DFT results

- SrAg6Au6 (Immm): r2SCAN meta-GGA unscreened plasma energy of free electrons 5.67 eV, least unscreened plasma energy over polarisations 5.43 eV, plasmonic quality −ε1/ε2 at 633 nm 1.8, sunlight absorbed by an opaque piece 25 %, daylight through a 10 nm film 46 %, width of hyperbolic range 0.00 eV